DFT results

With r2SCAN, we obtain for an interstitial C atom (Cᵢ) in IrSi (iridium monosilicide) (No. 62) (most stable site, C next to 3 Ir and 2 Si, C taken from diamond) (remark: not checked against measurements) an energy of solution ΔE_sol (ZPE not included) of 2.52 eV.
With PBEsol on r2SCAN geometries, we obtain for substitutional Al on the Nb site (Al_Nb) in NbN (niobium nitride) (No. 187) (rich limits set by the pure elements or spontaneous vacancies, ignoring other compounds) (remark: not checked against measurements) a dissolution energy of Al from bulk Al (Nb-rich) of 2.47 eV and a dissolution energy of Al from bulk Al (N-rich) of -0.19 eV.
With HSE06 on r2SCAN geometries, we obtain for an extra Bi atom in hydrogenated amorphous silicon carbonitride (SiCN:H) with 39% H (charge 0, mean over cells' lowest sites) (remark: not checked against measurements; the glass is a bond-switching model; the glass settled further in some cells) a solution energy relative to a free Bi atom of -0.50 eV.
With r2SCAN, we obtain for a single interstitial Y atom in a-SiO₂ (charge +1, Fermi level at mid-gap, mean over cells' lowest sites) (remark: not checked against measurements; a learned potential made the glass) an incorporation energy with respect to bulk Y of -1.31 eV and a solution energy relative to a free Y atom of -5.43 eV.
Calculations on one He atom in amorphous ZrO2 (at one cell's lowest site, centred 2.38 Å from the nearest atom of the undisturbed glass, closest contact He to O 2.45 Å) with rev-vdW-DF2 on r2SCAN+rVV10 geometries (remark: not checked against measurements; a learned potential made the glass) yield a solution energy E_sol (gas-phase reference, negative = bound) of 0.21 eV.
Calculations on one Xe atom in densified non-crystalline SiO₂ (at one cell's lowest site, centred 2.95 Å from the nearest atom of the undisturbed glass, closest contact Xe to O 3.15 Å) with r2SCAN on r2SCAN+rVV10 geometries (remark: not checked against measurements; the glass is a bond-switching model) yield a solution energy E_sol (gas-phase reference, negative = bound) of 0.40 eV.
With r2SCAN+rVV10 on r2SCAN geometries, we obtain for interstitial Li in a-Si:H with 10 at.% H (charge +1, Fermi level at mid-gap, mean over cells' lowest sites) (remark: not checked against measurements; a learned potential made the glass; the glass settled further in some cells) an incorporation energy with respect to bulk Li of -0.94 eV and a solution energy relative to a free Li atom of -2.56 eV.
Calculations on substitutional Cu on the O site (Cu_O) in IrO₂ (iridium oxide) (No. 136) (rich limits set by the pure elements or spontaneous vacancies, ignoring other compounds) with optB86b-vdW on r2SCAN geometries (remark: not checked against measurements; a structure wasn't relaxed in its final electronic state) yield a dissolution energy of Cu from bulk Cu (Ir-rich) of 3.49 eV and a dissolution energy of Cu from bulk Cu (O-rich) of 4.91 eV.